Calculated properties

Within r2SCAN + harmonic transition-state theory, an As dangling bond (back-bonds to one As, one Ga and one In) near Al2O3 on In0.5Ga0.5As(001) with an As-terminated surface (1.4 Å into the In0.5Ga0.5As from interface 2, the lower As-terminated (001) face of In0.5Ga0.5As against Al2O3, total charge 0, reaction: As-H + H2O → As-OH + H2) (remark: one path at one site in one model; an end point may not be fully relaxed; may include a change elsewhere in the stack; more than one step, with one saddle converged; only H's modes are counted, with one too many at the saddle; no tunnelling; not checked against measurements) is found to have a kH/kD for the reverse reaction at 125 °C of 1.6 and a kH/kD for the reverse reaction at 400 °C of 1.4.